First-principles data

Within r2SCAN meta-GGA, the (01-12) face of Zr2Ru3Sb2 [R3m, no. 160] (top layer 2 Sb, then 2 Ru) is found to have an E_vac − E_F of 4.78 eV.
Within r2SCAN meta-GGA, the (0001) face of C14 TaFe2 (top layer 3 Fe, then Ta) is found to have an E_vac − E_F of 4.59 eV.
Within r2SCAN meta-GGA, the (111) surface of purple plague (AuAl2) [Fm-3m] (ending in Al over Au) is found to have an E_vac − E_F of 4.50 eV.
Within r2SCAN meta-GGA, the (10-12) surface of MgRhTeO6 [P-31c] (ending in 2 O over 2 O and RhTe) is found to have an E_vac − E_F of 6.23 eV.
Within r2SCAN meta-GGA, the (1 0 1) face of La5Ru2Sn [I4/mcm, no. 140] (top layer La, then Ru) is found to have an E_vac − E_F of 2.58 eV.
The (0 0 1) face of La2PdAu3Ge4 [P4mm, no. 99] (top layer half a layer of La, then Au) was studied in r2SCAN meta-GGA, where its E_vac − E_F equals 2.33 eV.
Within r2SCAN meta-GGA, the (1 0 0) face of tetragonal Nb3Si (top layer Nb, then Si) is found to have an E_vac − E_F of 3.94 eV.
The (100) surface of ZrTi4N [C2/c] (ending in Zr over Ti) was studied in r2SCAN meta-GGA, where its E_vac − E_F equals 3.38 eV.